Simulation summary

We ran PBEsol on HSE06 geometries on Cl substituting for C next to Ti substituting for Si in 4H-carborundum (4H polytype, charge +1, spin 1, on the quasi-cubic site of C and the quasi-cubic site of Si, about Cs symmetry, nucleus: Si with 4 C at 1.89 to 1.90 Å and 1 Si at 2.62 Å, 5.75 Å from the atom with the most spin, mean of 2 alike) (remark: the ground state is unsure; the isotropic part lacks core polarization) and found that its A_iso(²⁹Si) is -9.43 MHz and its ²⁹Si dipolar hyperfine coupling T (A∥ = a_iso + 2T) is -0.84 MHz.
We ran DD-PBE0 on HSE06 geometries on a Zn substitutional next to a Ni interstitial in diamond cubic elemental silicon (space group #227) (charge -1, spin 1/2, about Cs symmetry, nucleus: Si with 4 Si at 2.36 Å, 5.88 Å from the atom with the most spin, mean of 2 alike) (remark: the isotropic part lacks core polarization) and found that its A_iso(²⁹Si) is -17.0 MHz and its ²⁹Si dipolar hyperfine coupling T (A∥ = a_iso + 2T) is -2.56 MHz.